DFT results

Within DFT (PBEsol), ordered Ge0.5Si0.5O2 (P2_1) is found to have a theoretical smallest direct gap of 4.448 eV.

Experiment gives the (111) surface of Nb (Im-3m) a work function of 4.37 eV (single crystal, (111) face, recommended from several methods). Within DFT (r2SCAN), the (111) surface of Nb (Im-3m) (7.5 Å film) is found to have a work function Φ of 3.70 eV.

YLuNb2O8 (P1) was studied in DFT (PBE), where its E_form equals -3.13 eV per atom.

The (11-20) surface of ScGa3C3 (P-6m2) (3.4 Å film) was studied in r2SCAN+D3(BJ), where its work function Φ equals 3.87 eV.

Ni3PtO8 (P-3m1) was studied in DFT (PBE) (remark: doubtful: it includes the strain energy of another functional's geometry), where its E_form equals -0.62 eV per atom.

A Si substitutional on Sb (SiSb) in Ag3Sb (Pmmn) (under +2% of biaxial strain in the (010) plane, 25% Si) was studied in DFT (PBEsol), where its density of states N(E) averaged over approximately EF ± 0.4 eV equals 0.264 states/eV per atom.

Mo substituting for Nb in Nb2AlC MAX phase (P63/mmc) (1 in 16) was studied in DFT (r2SCAN), where its length of lattice vector a equals 3.101 Å, its unit cell dimension c equals 13.90 Å, its mean distance between the dopant and its 3 nearest neighbours equals 2.152 Å and its relative variation of the volume per atom equals -0.597 %.

Within DFT (PBEsol), ordered In0.5Al0.5Sb (I-42d) is found to have a Voigt–Reuss–Hill shear modulus of 24.77 GPa, a Hill-averaged Young's modulus of 63.46 GPa, an elastic tensor component C11 of 70.77 GPa, an elastic tensor component C12 of 36.94 GPa, an elastic tensor component C13 of 37.06 GPa and an elastic tensor component C33 of 70.83 GPa.

A freestanding sheet of PbS was studied in HSE06@PBE, where its ionization potential equals 4.87 eV.

The (11-20) surface of CoFe (P-6m2) (8.6 Å film) was studied in DFT-LDA (remark: doubtful: it includes the strain energy of another functional's geometry), where its specific surface energy equals 3.95 J m-2.

Within DFT (PBE), neutral Te on the Cd site (TeCd) in MgCd2STe2 (I-4m2) (30-atom cell, from the pure elements) is found to have a formation energy of 2.56 eV.

RuWO5 (Pm) was studied in DFT (PBE), where its atomic volume equals 13.2 A^3/atom.

The (10-10) surface of NaHg2 (P6/mmm) (17.9 Å film) was studied in DFT (PBE), where its average nearest-neighbor distance ⟨dNN⟩ equals 3.142 Å, its film thickness measured between the outermost atomic centers equals 17.00 Å and its minimum atomic pair distance r_min equals 3.003 Å.

ordered Sn0.5Si1.5GeN4 (Pm) was studied in DFT-LDA, where its theoretical electronic band gap equals 2.58 eV.

The (100) surface of PbSbO2Br (I4mm) (7.9 Å film) was studied in DFT (PBE), where its specific surface energy equals 0.29 J m-2.

A neutral P vacancy in SrSnP (P4/nmm) (24-atom cell) was studied in BLYP, where its density of states N(E) averaged over approximately EF ± 0.4 eV equals 0.259 states/eV per atom.